Q: What does scalar-relativistic r²SCAN give for an isolated neutral Be–Ag atom pair (lowest electronic state found, classical scattering, repulsive part of the potential, Ag projectile on a stationary Be target, lab-frame energy) (remark: not checked against measurements)?
A: The nuclear stopping cross section (at 1297 eV) is 419 eV Å², the nuclear stopping cross section (at 3891 eV) is 699 eV Å², the nuclear stopping cross section (at 12969 eV) is 1020 eV Å² and the nuclear stopping cross section (at 38907 eV) is 1290 eV Å².

Q: What does r²SCAN+rVV10 give for wurtzite AlN with Zn on 16.7% of the cation sites and Ti on 16.7% of the cation sites ((0001) film at -3% biaxial strain, one quasi-random Al32Zn8Ti8N48 cell, single domain) (remark: not checked against measurements)?
A: The elastic constant C11 is 380 GPa, the elastic constant C12 is 177 GPa, the elastic constant C13 is 131 GPa, the elastic constant C33 is 383 GPa and the elastic constant C44 is 82 GPa.

Q: What does a collision-limit estimate on ωB97M(2)//PBE0-D3(BJ) give for the gas-phase reaction ZnMe(CF3) → ZnMe + CF3 (remark: not checked against measurements)?
A: The log10 of an upper bound on the high-pressure rate constant in s⁻¹ (200 °C) is -16.9, the log10 of an upper bound on the high-pressure rate constant in s⁻¹ (300 °C) is -10.8 and the log10 of an upper bound on the high-pressure rate constant in s⁻¹ (400 °C) is -6.5.

Q: What does rev-vdW-DF2 give for SiClOCH(CH2N(CH3)2)(CH3) adsorbed on Ni/Si-terminated NiSi(010) (axes b < a < c) (remark: some starts fell apart, so it may be short-lived)?
A: The Si-Cl bond length within the adsorbate is 2.13 Å.